crystal & theory & calculated excess of the least direct gap over the band gap in TASK [eV] \\
\hline
spinel Ge$_3$N$_4$ & TASK & 0.03 \\